Q: What does rev-vdW-DF2//r²SCAN+rVV10 give for the reaction [C4H9O3P]H* + MoOCl4 → [C4H9O3P]MoOCl3* + HCl at a full inhibitor layer of butylphosphonic acid (bound by BuPO3H2 + OH* → PC4H10O3* + H2O; 3.4 per nm²) on a-SiO2 (4.1 OH/nm²) (surface cell area 1.45 nm²) (remark: not checked against measurements; a chelated product may be lower; one patch of a glass that a learned potential made; the slab has a lower form)?
A: The ΔEr for non-interacting reactants going to non-interacting products is 0.04 eV.

Task: estimate the HSE06 on r²SCAN+rVV10 geometries result for magnesium and titanium co-doped AlN, hexagonal BN-like polymorph with planarity enforced, 25% and 25% of cation sites respectively (unstressed, disorder represented by a single Al24Mg12Ti12N48 quasirandom cell) (remark: not checked against measurements).
Answer: total energy difference with respect to the wurtzite phase 20.6 meV per formula unit

Task: estimate the r²SCAN+rVV10 result for monoclinic (P21/c) ZrO2 (clamped to the polar phase's (001) plane at -1% biaxial strain, in its own lowest orientation).
Answer: beta angle of the monoclinic unit cell 98.2 °, V per cation 34.37 Å^3 and mean in-plane stress (tensile positive) -5.1 GPa

Task: estimate the a collision-limit estimate on ωB97M-V//PBE0-D3(BJ) result for the gas-phase reaction AsH2(tBu) → AsH2 + tBu (remark: not checked against measurements).
Answer: upper bound on log10(k∞/s⁻¹) at 200 °C -6.5, upper bound on log10(k∞/s⁻¹) at 300 °C -2.0 and upper bound on log10(k∞/s⁻¹) at 400 °C 1.1

Task: estimate the r2SCAN result for an extra Mg atom in amorphous In2O3 (charge +2, mean over cells) (remark: a learned potential made the glass).
Answer: Q_Bader(Mg) at the saddle point of the migration path 1.73 e, total spin moment at the transition state (TS) of the hop 0 μB, closest-atom distance from Mg in the transition-state configuration for migration 1.93 angstrom and E_strain(TS) of the amorphous host, migration 3.79 eV

Task: estimate the harmonic transition-state theory on rev-vdW-DF2 result for the reaction SiHCl3* → SiHCl2* + Cl* on Ni/Si-terminated NiSi(111) precovered with 2.6 Si per nm² (1.16 nm² cell) (remark: this method missed its lab check on clean surfaces' barriers).
Answer: decadic logarithm of the forward rate coefficient in s⁻¹ at 200 °C 0.4, decadic logarithm of the forward rate coefficient in s⁻¹ at 300 °C 2.4, decadic logarithm of the forward rate coefficient in s⁻¹ at 400 °C 3.9, log10 of the site-normalized backward rate constant in s⁻¹ at unit coverages, 300 °C -3.9 and log10 of the reactive sticking coefficient at 300 °C -10.3

Q: What does transition-state theory on HSE06-D3(BJ)//r²SCAN+rVV10 give for the reaction O-H* + TiCl4 → O-TiCl3* + HCl on amorphous TiO2 with 4.1 OH per nm² (1.46 nm² cell, gas at 10 Pa) (remark: r2SCAN+rVV10 missed its lab check on sticking probabilities; a higher saddle may lie on the way; one patch of a glass that a learned potential made)?
A: The log10 kr (reverse reaction, kr in s⁻¹) at 250 °C is 10.7 and the log10 γ (γ = reaction probability per collision) at 250 °C is 0.0.

Q: What does r²SCAN+rVV10 give for CoCp(CO)2 adsorbed on bare bixbyite Y2O3(111) (intact molecule, surface coverage 0.52 nm^-2)?
A: The adsorbate charge state from Bader charge analysis (net charge, electron gain negative) is -0.30 e and the adsorption-induced change in vacuum level, ΔE_vac is 0.18 eV.

Q: What does HISS give for a C dangling bond (backed by three Si) near the interface of Al2O3 on 4H-SiC(0001) (1.0 Å into the 4H-SiC from interface 2, the C face, (000-1), of 4H-SiC against Al2O3) (remark: one site in one model; the same calculation in HSE06 failed its lab check)?
A: The effective U for charge state 0 is 1.97 eV.

Task: estimate the LDA result for BaTiO3 crystallized in a perovskite lattice ((110) film clamped to the lattice of SrRuO3, space group Amm2, pseudocubic axes a ≤ b, single domain at 0 K and fixed strain) (remark: the same calculation in r2SCAN+rVV10 missed its lab check; the field probably drives it into or near another form; the cell is polar, so this may be a frozen ferroelectric's response).
Answer: out-of-plane dielectric constant between fields of ±1 MV/cm 77.3, out-of-plane induced polarization at 1 MV/cm (stiffer sense) 4.81 μC/cm² and electrostatic energy density stored at 1 MV/cm in the dielectrically stiffer direction along the film normal 2.24 J/cm³

Q: What does HSE06 give for Ti on Ge's site in rutile GeO2 (P42/mnm) (remark: less sure for a partly filled d or f shell; the host's gap may be too narrow; this method missed its lab check)?
A: The ε(−1/0) − Ev is 3.58 eV and the Ec − ε(−1/0) is 0.22 eV.

Q: What does LAK + Boltzmann transport with a constant mean free path give for La5B2N6 (C2/m) (r2SCAN structure, axes b < c < a) (remark: not checked against measurements)?
A: The [ρ(B) − ρ(0)]/ρ(0) (orbital, B ⊥ J, mean of three axes, Bλ = 100 T nm) is 0.41 %, the [ρ(B) − ρ(0)]/ρ(0) (orbital, B ⊥ J, mean of three axes, Bλ = 1000 T nm) is 31 %, the orbital LMR at B × MFP = 100 T nm (mean of three axes) is 0.052 % and the orbital LMR at B × MFP = 1000 T nm (mean of three axes) is 3.3 %.

Q: What does r²SCAN+rVV10 give for lone sodium adatom on suspended monolayer 1H-MoSe2 with a molybdenum monovacancy (relaxed adsorption geometry) (remark: this method missed its lab check)?
A: The magnitude of z relative to the sheet midplane is 3.58 angstrom.

Q: What does r²SCAN+rVV10 give for a surface Ga atom (bonded to 3 As, and to C of the adsorbate; 0.1 Å below the adsorbate-free surface's top heavy atom) beside reacted ZnEt2 (split into C2H5Zn (on As) and C2H5 (on Ga)) on clean GaAs(110) (surface coverage 0.74 nm⁻²) (remark: other products may be lower)?
A: The Ga-As bond length (min) is 2.46 angstrom, the largest bond length d(Ga–As) is 2.60 angstrom and the gallium–carbon bond distance to the adsorbate is 1.98 angstrom.

Task: estimate the r²SCAN+rVV10 result for the reaction O-Sn(NMe2)3* → O-SnH(NMe2)2* + MeN=CH2 (β-hydride elimination; following O-H* + Sn(NMe2)4 → O-Sn(NMe2)3* + HNMe2; the grafted Sn is bonded to one O and one OH of the surface) on hydroxylated rutile SnO2(110) with 4.7 on-top OH and 4.7 bridging OH per square nanometre (1.29 nm² supercell) (remark: other bonds change too; sensitive to the slab's thickness).
Answer: d(Sn–H) at the TS (bond formed) 1.87 angstrom, R(C-H) in the transition-state geometry, bond broken 1.58 angstrom, R(Sn-N) in the transition-state geometry, bond broken 2.32 angstrom and lower bound on the TS imaginary frequency 858 cm^-1

Q: What does ωB97X-D3(BJ) give for the product complex for the gas-phase protonolysis reaction MoOF4 + HCl → MoOClF3 + HF (calculated as a singlet)?
A: The r(H–F) for the bond made in the reaction is 0.94 angstrom and the Mayer bond index of the H-F bond that the reaction creates is 0.92.